Calculated properties

LiLuTe2 in P-3m1, neutral vacant Li site, calculated in a cell of 36 atoms by r2SCAN meta-GGA -> average displacement of first-nearest-neighbor atoms away from the defect site 0.002 Å, displacement d_max of the most displaced host atom 0.079 Å